DFT results

[DFT (LDA)] MgSn₂Cd₂S₅ [Imm2, no. 44]: density of states within about 0.2 eV of the Fermi energy = 0.136 states/eV per atom
[revPBE] La2RhCuSb4 [P-4m2]: density of states within about 0.2 eV of the Fermi energy = 0.621 states/eV per atom
[DFT (PBEsol)] Hf₂TaC₃ [Immm, no. 71]: density of states within about 0.2 eV of the Fermi energy = 0.227 states/eV per atom, orientationally averaged unscreened plasma frequency = 5.690 eV, orientationally averaged ρλ figure of merit = 12.04 10⁻¹⁶ Ω m²
[RPBE] TiNbSiGe [Pmm2, no. 25], (001) plane strained biaxially by +2%: density of states within about 0.2 eV of the Fermi energy = 0.572 states/eV per atom
[DFT (r2SCAN)] HfZrVN3 [P3m1] (remark: doubtful): density of states within about 0.2 eV of the Fermi energy = 0.499 states/eV per atom
[DFT (LDA)] bcc indium metal: density of states within about 0.2 eV of the Fermi energy = 0.439 states/eV per atom, average band velocity magnitude at E_F = 15.74 10⁵ m/s
[DFT (PBE)] lonsdaleite-type elemental tin: density of states within about 0.2 eV of the Fermi energy = 0.050 states/eV per atom
[optB88-vdW] Nb₆AlAs [Pm3̄, no. 200]: density of states within about 0.2 eV of the Fermi energy = 1.166 states/eV per atom
[DFT (r2SCAN)] ordered In₀.₂₅Al₀.₇₅ [P6̄m2, no. 187], same cell size and shape as CdAl₃ (remark: doubtful): density of states within about 0.2 eV of the Fermi energy = 0.384 states/eV per atom, average band velocity magnitude at E_F = 12.49 10⁵ m/s
[DFT (PBEsol)] Mn₂OTe [Pmm2, no. 25], same cell size and shape as Mn₂OSe: density of states within about 0.2 eV of the Fermi energy = 0.389 states/eV per atom, average band velocity magnitude at E_F = 2.543 10⁵ m/s, max. atomic spin moment m_s = 3.198 μB
[DFT (PBE)] NbBGe2 [R3m], on the lattice of VBGe2: density of states within about 0.2 eV of the Fermi energy = 0.313 states/eV per atom, average band velocity magnitude at E_F = 6.727 10⁵ m/s
[DFT (PBE)] PdCuSn₈ [C222, no. 21]: density of states within about 0.2 eV of the Fermi energy = 0.424 states/eV per atom